Calculated properties

At the HSE06 level, O vacancy with added H near the amorphous HfO₂/amorphous InGaZnO₄ interface (2.0 Å into the amorphous InGaZnO4 from interface 2) (remark: one site in one model; the passivant doesn't stay bonded at the defect; its depth differs with its charge) shows a net spin moment (charge state +3) of 0.00 μB, a length of the H atom's shortest bond, to O (charge state +3) of 0.969 Å and an intrinsic atomic orbital (IAO) charge of the H atom (charge state +3) of 0.39 e.

According to r2SCAN, the N-Ge pair (N_O–Ge_Zr) in monoclinic zirconium(IV) oxide (P2₁/c) (charge +1, at a 3-fold site of O, C1 symmetry) has a bond length N-O (at the defect) of 1.489 Å and a net spin moment of 0 μB.

According to harmonic transition-state theory on rev-vdW-DF2, the elementary step Ru(CO)₅* → Ru(CO)₄* + CO* on Ru(0001) at an H precoverage of 7.5 nm⁻² (1.59 nm² cell) (remark: this method missed its lab check on clean surfaces' barriers; may be too fast, as any rise to the separated fragments isn't counted) has a log10 of the reaction probability per collision from the gas (300 °C, if the layer doesn't block it) of 0.0.

At the level of a mean-field microkinetic model on RPBE//rev-vdW-DF2 (worse than guessing on published processes), Rh-on-Rh(100) thermal ALD (precursor: Rh(COD)(acac), reactant: O₂) (doses: 10 Pa for 2 s then 100 Pa for 10 s, with 5 s purges, acac: acetylacetonate, cod: 1,5-cyclooctadiene) (remark: this model missed its lab check; the model has no sink for the precursor's carbon, so any that stays limits growth; saturation is unsure, as dense layers rebuild the surface; no growth of Rh, with solid RhO2 favoured; that may be false, as this functional puts deposition too far uphill) shows a net Rh growth per cycle (100 °C) of 0.00 atoms/nm².

According to r2SCAN+rVV10, the band of the Ge-H stretch of GeH bonded to Ge and two Si (one mode per cell) at the reacting site after the step O-H* + Hf(NMe2)4 → O-Hf(NMe2)3* + HNMe2 on Si₀.₅Ge₀.₅(100) dimer row with OH on Si and H on Ge in every dimer, alternating side to side (1.2 nm² cell) (remark: not checked against measurements; one random arrangement of the alloy; the product may have lower forms) has an infrared intensity (per cell, field normal to the surface) of 33 km/mol.

At the PBEsol ΔSCF on r2SCAN+rVV10 geometries level, a C atom (in C12H30N4W; bonded to 3 H and N; one of 4 alike) of reacted W(NtBu)2(NMe2)2 (split into C10H24N3W (on N and Ta) and C2H6N (on Ta)) on bare cubic TaN(100), distorted (coverage 0.65 per nm²) (remark: not checked against measurements; the thin slab distorts; the surface is metastable, as it has a lower form; the slab is probably too thin, so it may be 0.4 eV off; other products may be lower) shows a core-level C 1s binding-energy shift (relative to C bonded to 3 H and N in gaseous W(NtBu)2(NMe2)2, after adding the adsorbate-free surface's work function) of -1.62 eV.

According to DD-r2SCAN, the H-Ge pair (Hᵢ–Ge_Si) in β-trisilicon tetranitride (net spin 1 μB at charge 0 and 0 μB at charge -1) (remark: it has rearranged away from the named sites; one charge is never the lowest (negative U)) has a transition level above valence band (0/-1) of 2.99 eV and a transition level below conduction band (0/-1) of 3.96 eV.

According to HSE06, As in an interstitial position (Asᵢ) in ordered Mg₀.₁₂₅Zn₀.₈₇₅Se (F4̄3m) (an ordered alloy) (remark: a lower state may be missing; a charge may not be stable; this method missed its lab check on levels) has a zero phonon line (hole capture at charge 0) of 1.53 eV, a relaxation energy (hole capture at charge 0) of 0.98 eV, an emission peak if radiative (hole capture at charge 0) of 0.55 eV and an emission width at 300 K (hole capture at charge 0) of 0.53 eV.

According to LAK on r2SCAN geometries, a Ga atom (bonded to 4 O at 1.82 to 1.94 Å) in a-Ga₂O₃ (defect-free, quenched sample 7) (remark: such values missed their lab check; a learned potential made the glass) has a quadrupole coupling C_Q of ⁷¹Ga of 15.6 MHz.

According to r2SCAN+rVV10 with HSE06 band edges, a Ba dopant on a Hf site (Ba_Hf) in 1T-hafnium(IV) sulfide (P3̄m1) (remark: not converged with the cell's size; a charge may not be stable; a lower state may be missing) has a transition level above valence band (-1/-2) of 1.60 eV and a transition level below conduction band (-1/-2) of 0.26 eV.

According to r2SCAN ΔSCF on r2SCAN+rVV10 geometries, a C atom (bonded to 3 C, and to Ru of the surface) of intact adsorbed (2,4-dimethylpentadienyl)(ethylcyclopentadienyl)ruthenium on bare RuAl(110) (coverage 1.00 per nm²) (remark: not checked against measurements; partly dissociated, with a bond stretched by over 18%) has a core-level C 1s binding-energy shift (relative to C bonded to 3 C and Ru in gaseous Ru(EtCp)(dmpd), 1.43, 1.43, 1.51 and 2.15 Å from its heavy neighbours, after adding the adsorbate-free surface's work function) of -0.78 eV, an initial-state part of the C 1s shift (relative to C bonded to 3 C and Ru in gaseous Ru(EtCp)(dmpd), 1.43, 1.43, 1.51 and 2.15 Å from its heavy neighbours, after adding the adsorbate-free surface's work function) of 1.36 eV and a final-state (screening) part of the C 1s shift (relative to C bonded to 3 C and Ru in gaseous Ru(EtCp)(dmpd), 1.43, 1.43, 1.51 and 2.15 Å from its heavy neighbours, after adding the adsorbate-free surface's work function) of -2.14 eV.

According to rev-vdW-DF2, SiH₃SiHSiH₃ adsorbed on the Si-terminated NiSi₂(111) surface pre-covered by 8.7 Cl nm⁻² (1.15 nm² cell) (remark: the surface itself rearranges) has a net Bader charge on the adsorbate of 0.20 e, a work function change on adsorption of -0.15 eV and a highest harmonic wavenumber of the adsorbate of 2183 cm-1.

At the HSE06 + transition-state theory with a kT/h prefactor level, a regular near-interface Si-N bond for nitrided SiO₂ on polar-face 4H-SiC (0.3 Å into the amorphous SiO2 from interface 1, the Si face, (0001), of 4H-SiC against nitrided SiO2, total charge 0, reaction: Si-N + HF → Si-F + H-N) (remark: one path at one site in one model; an end point may not be fully relaxed; more than one step, with one saddle converged; not checked against measurements) shows a log10 of the zero-point-corrected reverse rate per second (at 125 °C) of 2.2 and a log10 of the zero-point-corrected reverse rate per second (at 400 °C) of 6.8.

At the r2SCAN on HSE06 geometries level, the H-Y pair (Hᵢ–Y_La) in hexagonal lanthanum sesquioxide (P3̄m1) (charge 0, spin 1/2, about Cs symmetry, nucleus: O with 1 Y at 2.24 Å, 3 La at 2.38 to 2.46 Å and 1 H at 2.56 Å, 2.56 Å from the atom with the most spin) (remark: this charge is never the stable one) shows a quadrupole coupling eQVzz/h of ¹⁷O of -0.38 MHz and a net spin on the atom (in its Voronoi cell) of 0.039 electrons.

At the r2SCAN+rVV10 level, rock salt GaN with Be on 8.33% of the cation sites and Ti on 8.33% of the cation sites (stress-free, one quasi-random Ga40Be4Ti4N48 cell) shows a mean Bader charge of Ga of 1.76 e, a mean Bader charge of Ti of 2.10 e, a mean Bader charge of Be of 1.74 e and a mean Bader charge of N of -1.78 e.

According to PBEsol on HSE06 geometries, the Li-Mg pair (Liᵢ–Mg_Si) in α-quartz silicon(IV) oxide (charge +1, spin 1, about C2 symmetry, nucleus: Li with 4 O at 1.89 to 2.04 Å and 1 Mg at 2.58 Å, part of the defect, 4.06 Å from the atom with the most spin) (remark: the ground state is unsure) has an isotropic ⁷Li hyperfine coupling a of -0.55 MHz, an axial ⁷Li hyperfine coupling b (A∥ = a + 2b) of 0.26 MHz, a quadrupole coupling eQVzz/h of ⁷Li of -0.14 MHz and a net spin on the atom (in its Voronoi cell) of 0.001 electrons.

At the r2SCAN+rVV10 level, the reaction Si-H* + SiH2(NMe2)2 → Si-SiH2(NMe2)* + HNMe2 (ligand exchange on a hydrogen-ended surface) on Si(100)-(2×1):H (one H per dimer atom) (1.18 nm² cell) (remark: not checked against measurements; the by-product is still bonded) shows a reaction energy (from the separated reactants to the adsorbed products, before desorption) of 0.40 eV.

According to r2SCAN+rVV10, wurtzite Zn0.67Mg0.33O with In on 8.33% of the cation sites and compensating vacancies on 4.17% of the cation sites (stress-free, one quasi-random Zn26Mg16In4O48 cell, uniform polarization reversal through the layered hexagonal structure) has a mean travel of the anions relative to the cations of 0.861 Å and an effective charge of an anion over its travel of -2.04 e.

According to r2SCAN with semicore states, a Ga atom (bonded to 5 O at 1.86 to 2.34 Å) in a-InGaO (In:Ga = 1:2) (defect-free, quenched sample 6) (remark: such values missed their lab check; a learned potential made the glass) has a quadrupole coupling C_Q of ⁷¹Ga of -12.8 MHz.

At the ωB97M-V//ωB97X-D3(BJ) level, the gas-phase oxidative addition CuCp + SiH2Cl2 → CuH(SiHCl2)Cp (remark: this method missed its lab check on activation energies; part of the path wasn't followed, so the barrier may be higher) shows a transition-state enthalpy at 298 K (relative to the separated reactants, triplet path) of 179.0 kJ/mol.

At the r2SCAN level, an oxygen divacancy (V_O–V_O) in monoclinic hafnium(IV) oxide (on the O site with 4 Hf neighbours at a mean 2.20 Å and the O site with 4 Hf neighbours at a mean 2.20 Å, net spin 0 μB at charge -2 and 1 μB at charge -3) (remark: the spin is unsure; one charge would lose its carrier to a band; this method missed its lab check) shows a transition level above valence band (-2/-3) of 4.77 eV and a transition level below conduction band (-2/-3) of -0.19 eV.

At the HSE06 on r2SCAN geometries level, an O atom (bonded to 4 In; 3.99 Å from the defect) at an O vacancy with one H 2.2 Å away (charge -1; as H on metal; the missing O was bonded to 1 In, 1 Ga and 2 Zn; the metals nearest to the vacant site are Zn at 1.4 Å, Ga at 1.5 Å, Zn at 2.0 Å, In at 2.4 Å and Zn at 3.4 Å) in amorphous In-Ga-Zn oxide (In:Ga:Zn = 4:2:3) (remark: such values missed their lab check; a learned potential made the glass; it may ionize in a larger cell; metals trap two of the electrons, and in HSE06 such forms are almost never as stable as charge +1) shows a quadrupole coupling C_Q of ¹⁷O of 2.35 MHz.

At the harmonic transition-state theory on RPBE//rev-vdW-DF2 level, the reaction AlH3(N(CH3)3)* → AlH2(N(CH3)3)* + H* on Al/Sc-terminated Al3Sc(111) precovered with 3.0 (Cp) per nm² (2.03 nm² cell) (remark: the surface itself rearranges; may include a further rebuilding of the surface; no saddle, as the path falls straight to the products; may be too fast, as any rise to the separated fragments isn't counted) shows a log10 of the forward rate constant in s⁻¹ (200 °C) of 12.5, a log10 of the forward rate constant in s⁻¹ (300 °C) of 12.4, a log10 of the forward rate constant in s⁻¹ (400 °C) of 12.3 and a log10 of the reaction probability per collision from the gas (300 °C, if the layer doesn't block it) of -5.2.

At the level of a mean-field microkinetic model on optB88-vdW//rev-vdW-DF2 (worse than guessing on published processes), the RuH₂(PF₃)₄/Si₃H₈ thermal ALD process for RuSi on Ru/Si-terminated RuSi(110) (CsCl structure) (doses: 10 Pa for 2 s then 100 Pa for 10 s, with 5 s purges) (remark: this model missed its lab check; growth from the precursor alone may be false; unlimited, CVD-like growth from an endless supply of gas, off the film's composition, with solid SiP favoured; the precursor alone deposits more if its residues can form a compound; not yet steady) shows a net Ru growth per cycle (300 °C) of 0.57 atoms/nm², a net Si growth per cycle (300 °C) of 0.85 atoms/nm², a net Ru growth per cycle (400 °C) of 0.38 atoms/nm² and a net Si growth per cycle (400 °C) of 0.57 atoms/nm².